GaF3(01-12) at its sixfold site, reaction Ga* + TMEDA(g) → Ga(TMEDA)* (TMEDA = tetramethylethylenediamine) at a top Ga atom (originally bonded to 6 F), 2.01 nm² cell
functional: r2SCAN+rVV10
remark: not checked against measurements
reaction energy of the ligand's uptake: -3.37 eV

CaF2(111), reaction Ca* + F* + H2(g) → CaH* + HF(g) at a top Ca atom (originally bonded to 7 F), surface unit cell of 1.52 nm²
functional: HSE06-D3(BJ)//r2SCAN+rVV10
remark: not checked against measurements
reaction energy of the ligand's uptake: 2.32 eV

CuCl(110), reaction Cu(CH3CN)* + CH3CN(g) → Cu(CH3CN)2* at a top Cu atom (originally bonded to 3 Cl), surface unit cell of 1.60 nm²
functional: HSE06-D3(BJ)//r2SCAN+rVV10
remark: not checked against measurements; the whole slab distorted, so it may not be the real surface
reaction energy of the ligand's uptake: -0.74 eV

β-ZrF4(100) with one added ZrF4 unit, reaction Zr(HCOO)3* + F* + HCOOH(g) → Zr(HCOO)4* + HF(g) at the added Zr atom (originally bonded to 6 F), 1.54 nm² cell
functional: r2SCAN+rVV10
remark: not checked against measurements
reaction energy of the ligand's uptake: 0.12 eV

ScF3(100) at its fivefold site, reaction Sc* + F* + NH3(g) → Sc(NH2)* + HF(g) at a top Sc atom (originally bonded to 5 F), surface unit cell of 1.62 nm²
functional: HSE06-D3(BJ)//r2SCAN+rVV10
remark: not checked against measurements; includes a rearrangement of the surface
reaction energy of the ligand's uptake: 1.02 eV

HfO2(-111) (monoclinic, fluorinated surface, 18.3 F/nm²), reaction Hf* + F* + H2(g) → HfH* + HF(g) at a top Hf atom (originally bonded to 6 F; already out on the surface, 6.3 Å from its lattice site), surface: rebuilt, cell area: 1.31 nm²
functional: HSE06-D3(BJ)//r2SCAN+rVV10
remark: not checked against measurements; the surface has many rebuilt forms, and lower ones may exist; the surface is metastable, as it has a lower form
reaction energy of the ligand's uptake: 2.09 eV